Simulation summary

Calculations on cubic aluminum arsenide (AlAs) (F$\bar{4}$3m) (held under 2 GPa of isotropic tension) with r2SCAN meta-GGA yield a cell length a of 5.728 Å. As measured, AlAs (F-43m) at ambient pressure has a = 5.66 Å (298 K).

With DFT (PBEsol), we obtain for zinc and tin co-doped AlN, rocksalt phase, at 8.33% and 8.33% of the cation sites, respectively (zero pressure, one Al$_{40}$Zn$_4$Sn$_4$N$_{48}$ SQS) (remark: not checked against measurements) a cell length a of 4.126 Å.

With r2SCAN+rVV10, we obtain for layered hexagonal phase of Al$_{0.75}$Sc$_{0.25}$N containing magnesium at 2.08% and hafnium at 2.08% of the cation sites, constrained to stay flat (zero pressure, one Al$_{34}$Sc$_{12}$HfMgN$_{48}$ SQS) (remark: not checked against measurements) a cell length a of 3.407 Å and a lattice parameter c of 4.273 Å.

With DFT-LDA, we obtain for perovskite (KTaO$_3$)_8 containing 1 substitutional Na at K positions (stress-free, space group Pm-3m, pseudocubic axes a ≤ b ≤ c) (remark: not checked against measurements) an a-axis length of 3.953 Å, a b of 3.953 Å, a c of 3.953 Å, a formula-unit volume of 61.76 Å^3 and an average M–X–M angle between connected octahedra of 179.7 °.

Calculations on Zn$_{0.67}$Mg$_{0.33}$O in the NaCl (B1) structure containing 16.7% calcium on the metal sites (zero pressure, one Zn$_{24}$Mg$_{16}$Ca$_8$O$_{48}$ SQS) with r2SCAN+rVV10 (remark: not checked against measurements) yield a cell length a of 4.334 Å.

Calculations on layered hexagonal (held flat) Al0.75Sc0.25N with Hf on 6.25% of the cation sites and compensating vacancies on 2.08% of the cation sites (clamped to the wurtzite phase's (0001) plane at 0% biaxial strain, one quasi-random Al32Sc12Hf3N48 cell) with DFT (PBEsol) (remark: not checked against measurements) yield a cell length a of 3.282 Å and a lattice parameter c of 4.471 Å.

With r2SCAN+rVV10, we obtain for layered hexagonal phase of GaN containing calcium at 4.17% and tin at 4.17% of the cation sites, constrained to stay flat (zero pressure, one Ga$_{44}$Ca$_2$Sn$_2$N$_{48}$ SQS) (remark: not checked against measurements) a cell length a of 3.347 Å and a lattice parameter c of 4.700 Å.

Calculations on La/N co-doped BaTiO$_3$ perovskite (1 La replacing Ba and 1 N replacing O per 8 f.u.) (minimum-energy configuration among those sampled, fully optimized, Cm symmetry, a ≤ b ≤ c in pseudocubic notation) with DFT (PBEsol) (remark: not checked against measurements) yield an a-axis length of 3.965 Å, a b of 3.965 Å, a c of 4.010 Å, a formula-unit volume of 63.03 Å^3, an average M–X–M angle between connected octahedra of 172.7 ° and a maximum deviation of the cell angles from 90° of 0.1 °.

Calculations on layered hexagonal phase of GaN containing calcium at 16.7% and silicon at 16.7% of the cation sites, constrained to stay flat (+2% biaxial strain relative to the wurtzite phase's (0001) plane, one Ga$_{32}$Ca$_8$Si$_8$N$_{48}$ SQS cell) with r2SCAN meta-GGA (remark: not checked against measurements) yield a cell length a of 3.306 Å and a lattice parameter c of 4.919 Å.

With r2SCAN+rVV10, we obtain for Li+Si co-substituted AlN in the zinc blende structure (cation site fractions: Li 4.17%, Si 8.33%) (zero pressure, one Al$_{42}$Si$_4$Li$_2$N$_{48}$ SQS) (remark: not checked against measurements) a cell length a of 4.354 Å.

With DFT (PBEsol), we obtain for perovskite (BaTiO$_3$)_8 containing 1 substitutional Zn at Ba positions (fully relaxed, P4mm, pseudocubic setting, a ≤ b ≤ c) (remark: not checked against measurements) an a-axis length of 3.934 Å, a b of 3.934 Å, a c of 4.120 Å, a formula-unit volume of 63.76 Å^3 and an average M–X–M angle between connected octahedra of 170.9 °.

Calculations on yttrium-doped Al$_{0.67}$Sc$_{0.33}$N, hexagonal BN-like polymorph with planarity enforced, 16.7% cation-site doping (+2% biaxial strain relative to the wurtzite phase's (0001) plane, one Al$_{24}$Sc$_{16}$Y$_8$N$_{48}$ SQS cell) with DFT (PBEsol) (remark: not checked against measurements) yield a cell length a of 3.481 Å and a lattice parameter c of 4.518 Å.

Calculations on the polar Pca2₁ phase of Hf$_{0.5}$Zr$_{0.5}$O$_2$ with 6.25 cat.% Si and 6.25 cat.% Ce (zero pressure, one Hf$_{14}$Zr$_{14}$Si$_2$Ce$_2$O$_{64}$ SQS) with DFT-LDA (remark: not checked against measurements) yield a cell length a of 5.229 Å, a lattice parameter b of 5.016 Å and a lattice parameter c of 5.024 Å.

Calculations on cadmium-doped ZnS, hexagonal BN-like polymorph with planarity enforced, 4.17% cation-site doping (zero pressure, one Zn$_{46}$Cd$_2$S$_{48}$ SQS) with r2SCAN+rVV10 (remark: not checked against measurements) yield a cell length a of 3.956 Å and a lattice parameter c of 5.809 Å.

With r2SCAN+rVV10, we obtain for the 16-formula-unit anatase TiO$_2$ cell containing 1 In_Ti and 1 F_O (lowest-energy configuration found, zero stress, space group Pmm2, ideal anatase axes a ≤ b) (remark: not checked against measurements) an a-axis length of 3.786 Å, a b of 3.787 Å, a c of 9.692 Å and a formula-unit volume of 34.74 Å^3.

With r2SCAN meta-GGA, we obtain for rhombohedral gallium oxide (Ga$_2$O$_3$) (R$\bar{3}$c) (corundum structure) a cell length a of 4.994 Å and a c of 13.461 Å. In the lab, it shows a = 4.979, c = 13.429 Å (α (corundum type), 297 K, X-ray diffraction).

Calculations on anatase TiO$_2$ co-doped with 1 Be and 1 W on Ti sites per 16 formula units (lowest-energy configuration found, zero stress, space group P1, axes of the ideal anatase cell with a ≤ b) with DFT-LDA (remark: not checked against measurements) yield an a-axis length of 3.738 Å, a b of 3.766 Å, a c of 9.405 Å, a formula-unit volume of 33.10 Å^3 and a maximum deviation of the cell angles from 90° of 0.7 °.

With r2SCAN+rVV10, we obtain for Ti-alloyed polar Pca2₁ Hf$_{0.25}$Zr$_{0.75}$O$_2$ with Ti on 6.25% of cation sites (zero pressure, one Zr$_{23}$Hf$_7$Ti$_2$O$_{64}$ SQS) (remark: not checked against measurements) a cell length a of 5.254 Å, a lattice parameter b of 5.031 Å and a lattice parameter c of 5.059 Å.

With r2SCAN meta-GGA, we obtain for polar orthorhombic (Pca21) Hf0.5Zr0.5O2 with N on 3.12% of the anion sites and compensating vacancies on 1.56% of the O sites ((001) film at -2% biaxial strain, one quasi-random Hf16Zr16O61N2 cell) (remark: not checked against measurements) a cell length a of 5.157 Å, a lattice parameter b of 4.952 Å and a lattice parameter c of 5.162 Å.

With DFT-LDA, we obtain for layered hexagonal phase of AlN containing strontium at 12.5% and hafnium at 12.5% of the cation sites, constrained to stay flat (zero pressure, one Al$_{36}$Sr$_6$Hf$_6$N$_{48}$ SQS) (remark: not checked against measurements) a cell length a of 3.493 Å and a lattice parameter c of 4.242 Å.

Calculations on rock salt GaN with Mg on 12.5% of the cation sites and W on 4.17% of the cation sites (stress-free, one quasi-random Ga40Mg6W2N48 cell) with DFT (PBEsol) (remark: not checked against measurements) yield a cell length a of 4.250 Å.

Calculations on calcium and germanium co-doped GaN, rocksalt phase, at 4.17% and 4.17% of the cation sites, respectively (zero pressure, one Ga$_{44}$Ca$_2$Ge$_2$N$_{48}$ SQS) with r2SCAN meta-GGA (remark: not checked against measurements) yield a cell length a of 4.248 Å.

Calculations on layered hexagonal phase of AlN containing zinc at 16.7% and zirconium at 16.7% of the cation sites, constrained to stay flat (+2% biaxial strain relative to the wurtzite phase's (0001) plane, one Al$_{32}$Zn$_8$Zr$_8$N$_{48}$ SQS cell) with r2SCAN meta-GGA (remark: not checked against measurements) yield a cell length a of 3.290 Å and a lattice parameter c of 4.540 Å.

With DFT (PBEsol), we obtain for Sc/F co-doped BaTiO$_3$ perovskite (1 Sc replacing Ti and 1 F replacing O per 8 f.u.) (minimum-energy configuration among those sampled, fully optimized, Cm symmetry, a ≤ b ≤ c in pseudocubic notation) (remark: not checked against measurements) an a-axis length of 3.992 Å, a b of 3.992 Å, a c of 4.054 Å, a formula-unit volume of 64.60 Å^3, an average M–X–M angle between connected octahedra of 172.9 ° and a maximum deviation of the cell angles from 90° of 0.2 °.